At the optB88-vdW//rev-vdW-DF2 level, the reaction CF3CO* → CF3* + CO* on Rh(111) precovered with 6.0 O per nm² (1.01 nm² cell) (remark: not checked against measurements) shows a reaction energy (each species adsorbed separately) of -0.95 eV.
According to optB88-vdW//rev-vdW-DF2, the reaction CH3NH* → CH3* + NH* on Si-terminated TaSi2(10-12) (remark: not checked against measurements; the surface itself rearranges) has a reaction energy (each species adsorbed separately) of -0.77 eV.
According to r²SCAN+rVV10//rev-vdW-DF2, the surface reaction Al(CH3CH(CH2)CH3)Br(ads) → Al(CH3CH(CH2)CH3)(ads) + Br(ads) on Al3Ta(110) with Al termination (remark: this method puts whole depositions too far uphill) has a reaction energy (each species adsorbed separately) of 0.44 eV.
At the optB88-vdW//rev-vdW-DF2 level, the reaction Ru(Me-amd)* → Ru(CH3NC(CH3)NCH2)* + H* on Ru/Si-terminated CsCl-type RuSi(110) (Me-amd: N,N'-dimethylacetamidinate) (remark: this method puts whole depositions too far uphill) shows a reaction energy (each species adsorbed separately) of 0.12 eV.